Na₂(BF₄)(BH₄) in P3m1
functional: DFT-r2SCAN
energy of formation: -1.72 eV/atom

Cs₂Pt in P6₃/mmc
functional: r²SCAN+rVV10
energy of formation: -0.09 eV/atom